Computed values

formula	space group	method	formation energy from the elements [eV per atom]
orthorhombic TiGeSi	Cmcm, orthorhombic	r2SCAN	-0.45